Simulation summary

rutile titania in #136, Co atom occupying a Ti lattice site, spin magnetic moments of 1 and 2 μB in charge states 0 and -1, respectively, metastable in charge state -1; HSE06 (remark: the same atoms are lower as another defect; a lower electronic state was found; depends on the cell's size; such barriers missed their lab check, and real ones can be far lower); nonradiative electron capture barrier in the Marcus approximation, charge state 0 before capture 0.59 eV
cubic Sc2O3 in Ia-3, N on O's site, net spin 1 μB at charge +4 and 2 μB at charge +3, in a metastable form at charge +4; DD-r²SCAN (remark: may be a broken-symmetry spin state; one charge is never the lowest (negative U); an unsure charge correction; the carrier changes its orbital on the way; such barriers missed their lab check, and real ones can be far lower); hole capture barrier from Marcus theory (initial charge state +3) 0.10 eV
tetragonal strontium titanium oxide, Mo atom occupying a Ti lattice site, net magnetization 0 μB (q = +2), 1 μB (q = +1); HSE06 (remark: the carrier changes its orbital on the way; depends on the cell's size; may include a distortion of the host itself; such barriers missed their lab check, and real ones can be far lower); nonradiative electron capture barrier in the Marcus approximation, charge state +2 before capture 0.00 eV; Eb,p (classical, CC diagram, q = +1 before capture) 0.66 eV; hole capture barrier from Marcus theory (initial charge state +1) 0.64 eV
beta-silicon nitride, Si–B complex (Si_N–B_Si), at the N site with 3 Si neighbors (average distance 1.73 Å), spin moment 0 μB in the +2 charge state and 1 μB in the +1 charge state; HSE06 (remark: such barriers missed their lab check, and real ones can be far lower); nonradiative electron capture barrier in the Marcus approximation, charge state +2 before capture 1.38 eV; Eb,p (classical, CC diagram, q = +1 before capture) 0.02 eV; hole capture barrier from Marcus theory (initial charge state +1) 0.00 eV
C in Fd-3m, Se on C's site, net spin 1 μB at charge +1 and 0 μB at charge 0; DD-r²SCAN (remark: such barriers missed their lab check, and real ones can be far lower); nonradiative electron capture barrier in the Marcus approximation, charge state +1 before capture 0.74 eV
diamond cubic silicon, Pt–B complex (Pt_Si–B_Si), net magnetization 1 μB (q = 0), 0 μB (q = -1); HISS (remark: such barriers missed their lab check, and real ones can be far lower); nonradiative electron capture barrier in the Marcus approximation, charge state 0 before capture 0.40 eV; hole capture barrier from Marcus theory (initial charge state -1) 1.44 eV
IGZO (InGaZnO4) in #10, F–Sn complex (F_i–Sn_Ga), cation-ordered structure, total magnetic moment 1 μB for q = +1 and 0 μB for q = 0; r²SCAN (remark: one charge would lose its carrier to a band; from an extrapolated curve; such barriers missed their lab check, and real ones can be far lower); nonradiative electron capture barrier in the Marcus approximation, charge state +1 before capture 0.11 eV; Eb,p (classical, CC diagram, q = 0 before capture) 0.37 eV; hole capture barrier from Marcus theory (initial charge state 0) 0.39 eV
HfZrO4 in Pc, vacancy of O next to a vacancy of Zr, on the O site with 1 Hf + 2 Zr neighbours at a mean 2.11 Å, net spin 0 μB at charge 0 and 1 μB at charge -1; r²SCAN (remark: one charge is never the lowest (negative U); the carrier changes its orbital on the way; the host also self-traps holes; from an extrapolated curve; such barriers missed their lab check, and real ones can be far lower); hole capture barrier from Marcus theory (initial charge state -1) 0.72 eV
rhombohedral perovskite lanthanum aluminum oxide, vanadium atom occupying an Al lattice site, net magnetization 0 μB (q = +2), 1 μB (q = +1); HSE06 (remark: the carrier changes its orbital on the way; such barriers missed their lab check, and real ones can be far lower); nonradiative electron capture barrier in the Marcus approximation, charge state +2 before capture 2.33 eV; Eb,p (classical, CC diagram, q = +1 before capture) 0.13 eV; hole capture barrier from Marcus theory (initial charge state +1) 0.11 eV
wurtzite aluminum nitride, H–Ti complex (H_i–Ti_Al), net magnetization 0 μB (q = 0), 1 μB (q = -1); HISS (remark: such barriers missed their lab check, and real ones can be far lower); nonradiative electron capture barrier in the Marcus approximation, charge state 0 before capture 0.63 eV
MgO in Fm-3m, Pd on Mg's site, net spin 2 μB at charge 0 and 1 μB at charge -1; DD-r²SCAN (remark: such barriers missed their lab check, and real ones can be far lower); nonradiative electron capture barrier in the Marcus approximation, charge state 0 before capture 0.51 eV
bixbyite indium sesquioxide, vacancy–N complex (V_In–N_O), at the In site with 6 O neighbors (average distance 2.19 Å), spin moment 1 μB in the +1 charge state and 2 μB in the 0 charge state, with the +1 charge state in a metastable structure; HISS (remark: one charge is never the lowest (negative U); the host also self-traps holes; such barriers missed their lab check, and real ones can be far lower); hole capture barrier from Marcus theory (initial charge state 0) 0.04 eV